Computed values

1. intermetallic FePtAl₂ [No. 123]: HSE12s (remark: without LO-TO splitting) highest zone-center phonon frequency 473 cm-1
2. C₃₀H₂₀OTe [No. 2]: rVV10 volume 10 Å³/atom